First-principles data

crystal	space group	case	functional	adsorption energy of CO by RPBE [eV]
Pd2CuAg5	I4mm	(1 1 4) slab	RPBE	-1.04